crystal  space group  case  method  remark  result
In4TeSe2S  P3m1  -  r2SCAN+D3(BJ)  doubtful: it includes the strain energy of another functional's geometry  heat of formation -0.61 eV atom⁻¹
monoclinic RuCo2NiSi8  P2/m, #10  -0.5% biaxial strain in the (001) plane  PBEsol  -  cell volume per atom 13.1 Å^3/atom
SrAl2HfO6  Imm2  on the lattice of SrAl2TiO6  PBE  -  mean nearest-neighbour distance 1.965 Å; average nearest-neighbor distance at the 5-coordinate Hf site 2.112 Å
tetragonal CuSn3O4  P4mm, #99  +3% biaxial strain in the (001) plane, other dimensions held  vdW-DF-cx  -  electronic DOS in a window of about ±0.2 eV centered on the Fermi energy 0.265 states/eV per atom; strain energy 18.27 meV atom⁻¹; mean in-plane stress (negative in compression) 5.474 GPa
trigonal TiMo2PtS8  P3m1, #156  -2% biaxial strain in the (0001) plane  GFN1-xTB (tight binding)  doubtful: it relaxed to a cell whose proportions differ from the given one's by over 8%  electronic DOS in a window of about ±0.4 eV centered on the Fermi energy 0.521 states/eV per atom; strain energy 6.462 meV atom⁻¹; mean in-plane stress (negative in compression) -2.906 GPa
Si5GeP8  Cc  -  PBE  -  heat of formation 0.01 eV atom⁻¹
Li2ZrWO6  R3  -1.5% biaxial strain in the (0001) plane  PBE  -  lattice parameter a 5.145 Å; unit-cell edge length c 14.17 Å; calculated density 5.905 g cm⁻³; mean nearest-neighbour distance 1.950 Å; minimum distance from Li to its nearest neighbors 1.984 Å; maximum distance from Li to its first-shell neighbors 2.266 Å
ZrTiGe2Si2  C2  +3% biaxial strain in the (001) plane  r²SCAN  -  cell volume per atom 17.0 Å^3/atom
monoclinic NiFe  C2/m, #12  +3% uniaxial strain along [010], other dimensions held  PET-OMat-S (machine-learned potential)  -  strain energy 8.039 meV atom⁻¹; uniaxial stress (tension positive) 7.275 GPa
orthorhombic CdHg4S5  Imm2, #44  -  PBEsol  -  lowest ω_opt(Γ) (< 0 if imaginary) 23.19 cm⁻¹
rhombohedral Ta2MoCo9  R-3m, #166  -1.6% uniaxial strain along [0001]  EAM (force field)  -  cell volume per atom 12.1 Å^3/atom
rhombohedral Sc2In2GaN5  R3m, #160  -  LDA  without LO-TO splitting  highest optical phonon frequency at Γ 635 cm⁻¹
Nb3Pb  Pm-3m  -  PET-OMAD-S (machine-learned potential)  doubtful: the cell is unstable against strain in DFT  C11 148.1 GPa; C12 154.6 GPa; C44 86.99 GPa
PtPdSe2S2  -  2D sheet  PBEsol+SOC  doubtful  IP 5.69 eV
tetragonal Cu2GaInSe4  I-4, #82  -1.2% biaxial strain in the (001) plane  PBE0  -  theoretical band gap Eg 1.67 eV
Ta2TiW2C5  C2/m  -  PET-OMAD-S (machine-learned potential)  -  bulk elastic modulus 310 GPa